Pd5SeZn (P4/mmm) by HSE06 with spin–orbit coupling => Seebeck coefficient along a at zero doping and T = 300 K 11 μV K⁻¹, Seebeck coefficient along a at zero doping and T = 600 K 21 μV K⁻¹, Seebeck coefficient along a at zero doping and T = 900 K 29 μV K⁻¹, intrinsic Seebeck coefficient along the c axis at 300 K 13 μV K⁻¹, intrinsic Seebeck coefficient along the c axis at 600 K 28 μV K⁻¹, intrinsic Seebeck coefficient along the c axis at 900 K 41 μV K⁻¹
Ni4Sb4TiZr2 (I-42m) by r2SCAN with spin–orbit coupling (remark: The undoped crystal's own electrons and holes change the coefficient by 10 μV/K or more up to 10¹⁸ per cm³ at 600 K and up to 10¹⁹ at 900 K, and the second set's often at heavier doping and lower temperature too. Those values, of which some even have their sign reversed, hang on the gap, and on giving electrons and holes the same relaxation time. HSE06 gives these bands a gap of 0.69 eV) => Seebeck coefficient at zero doping and T = 300 K 186 μV K⁻¹, Seebeck coefficient at zero doping and T = 600 K 15 μV K⁻¹, Seebeck coefficient at zero doping and T = 900 K -63 μV K⁻¹